Computed values

Compound & Symmetry & Case & Theory & Remark & Result \\
\hline
Cs$_{2}$SiS$_{3}$ & C2/m & uniaxially strained by +2% along [100] & r²SCAN & - & energy relative to the unstrained cell 0.870 meV/atom; uniaxial stress, positive in tension 0.464 GPa \\
Ti$_{3}$NbC$_{2}$N$_{2}$ & R$\bar{3}$m & - & PET-MAD-S 1.6 (machine-learned potential) & - & lowest optical phonon at the zone centre (negative if imaginary) 143.2 cm⁻¹ \\
CSe2 & Pa-3 & at 3 GPa & mBJ & - & hole mass (harmonic mean over directions) 0.876 m_e \\
ordered Ta$_{0.75}$Nb$_{0.25}$C & Fmm2 & - & HSE & - & calculated band gap 0.00 eV \\
CdSnGePAs & P1 & - & SOGGA & - & volume 23.2 Å³ per atom \\
ordered Hg$_{0.6}$Zn$_{0.4}$S & R3m & +2% equibiaxial strain in (11$\bar{2}$0) & MACE-MPA-0+D3(BJ) (machine-learned potential) & - & volume 23.7 Å³ per atom \\
NaMgBiI$_{6}$ & P312 & - & SevenNet-l3i5+D3(BJ) (machine-learned potential) & - & bulk modulus 20 GPa \\
Tl$_{2}$Al$_{3}$P$_{3}$S$_{3}$ & Pmm2 & - & r²SCAN & - & volume 23.8 Å³ per atom \\
Ba$_{4}$SbTe$_{2}$Cl & I4/mmm & - & GGA-PBEsol & - & elastic constant C13 7.92 GPa; elastic constant C33 60.48 GPa; elastic constant C44 10.41 GPa; Poisson's ratio (Hill average) 0.256; longitudinal speed of sound in a polycrystal 3.221 km/s; transverse speed of sound in a polycrystal 1.844 km/s \\
Ti$_{2}$Cu$_{3}$ & I4/mmm & [001], [100] shear strain component = +1.5% & r²SCAN & doubtful & energy relative to the unstrained cell 0.737 meV/atom; shear stress 1.152 GPa \\
Sc$_{3}$CoPt$_{2}$ & P4/mmm & - & GGA-PBEsol & - & lattice constant a 3.223 Å; lattice constant c 9.518 Å; density 9.808 g/cm³; mean distance to the nearest neighbour 2.762 Å; shortest distance from Sc to its first shell of neighbours 2.726 Å; longest distance from Sc to its first shell of neighbours 3.264 Å \\
Ga2Al4As3N3 & P3m1 & - & vdW-DF-C09 & - & density of states within about 0.4 eV of the Fermi level 0.095 states/eV per atom \\
RbHgTlCl6 & P312 & - & r²SCAN & - & calculated band gap 2.48 eV \\
Re$_{3}$Ru & Imm2 & uniaxially strained by -1.2% along [001] & r²SCAN & - & density of states within about 0.2 eV of the Fermi level 0.684 states/eV per atom; mean Fermi velocity 5.182 10⁵ m/s; energy relative to the unstrained cell 3.418 meV/atom; uniaxial stress, positive in tension -6.286 GPa \\
HfTiFe$_{3}$P$_{2}$ & R3m & - & MACE-MPA-0 (machine-learned potential) & - & formation energy -0.63 eV per atom \\
ordered Li$_{2}$Si$_{0.5}$Ge$_{0.5}$S$_{3}$ & Cm & +1.5% equibiaxial strain in (001) & GGA-PBEsol & - & energy relative to the unstrained cell 1.692 meV/atom; mean in-plane stress, positive in tension 1.024 GPa \\